First-principles data

Task: estimate the RPBE result for rhombohedral NaAgClBr in R3m, No. 160.
Answer: formation enthalpy -1.1 eV/atom

Task: estimate the PBEsol result for rhombohedral lithium tantalum niobium oxide (Li₂TaNbO₆) in R3̄, No. 148 ((0001) plane strained biaxially by -1.5%).
Answer: energy relative to the unstrained structure 4.178 meV per atom and avg. in-plane stress (+ = tension) -3.845 GPa

Q: What does LDA give for TlGaTi2S6 in Pmm2 (-1.6% biaxial strain in the (001) plane)?
A: The calculated minimum direct band gap is 0.477 eV.

Q: What does PBEsol give for Hf2Zr3N5 in C2/m (-2.4% biaxial strain in the (010) plane)?
A: The longest Hf bond length in the first coordination shell is 2.253 Å and the lattice strain Δd/d0 of the (010) planes is 1.829 %.

Q: What does LDA give for Fe2SbTe in P-6m2?
A: The average DOS within approximately ±0.2 eV of the Fermi level is 0.835 states/eV per atom, the mean Fermi speed is 3.202 10⁵ m/s, the spin polarization ratio near the Fermi energy is -22.30 % and the largest local magnetic moment (spin contribution) is 1.211 Bohr magnetons.

Task: estimate the PBE result for tetragonal cesium strontium arsenide (Cs₅Sr₂As₃) in I4/mmm, No. 139.
Answer: a-axis lattice constant 5.703 Å, c lattice constant 26.67 Å, calculated density 4.075 g/cc, average distance from each atom to its closest neighbor 3.587 Å, distance from cesium to the closest atom in its first coordination shell 3.792 Å and longest Cs bond length in the first coordination shell 4.033 Å

Q: What does PBEsol give for Ge3Si3N8 in R-3m (+1.2% uniaxial strain along [0001])?
A: The atomic volume is 9 Å3/atom.

Q: What does PBE+D3(BJ) give for TaW2ReS8 in P-6m2?
A: The magnetic moment is 0.0 μB per atom.

Task: estimate the r²SCAN result for orthorhombic tantalum titanium silicide (TaTi₃Si₄) in Pmmm, No. 47.
Answer: a-axis lattice constant 3.577 Å, b 4.397 Å, c lattice constant 7.536 Å, calculated density 6.120 g/cc, average distance from each atom to its closest neighbor 2.592 Å and distance from titanium to the closest atom in its first coordination shell 2.576 Å

Task: estimate the PET-OMat-S (machine-learned potential) result for SnNiPF in P4/mmm.
Answer: atomic volume 17 Å3/atom

Task: estimate the PBEsol result for hexagonal manganese cobalt germanide (MnCoGe) in P6₃/mmc, No. 194 ((0001) plane strained biaxially by -1%).
Answer: lattice strain Δd/d0 of the (0001) planes 0.511 %

Measurements on GaN (F-43m) find a band gap of 3.27 eV (zincblende, direct).
Q: What does GW (G0W0 from LDA) give for zinc-blende GaN in F4̄3m, No. 216?
A: The calculated energy gap is 3.0 eV.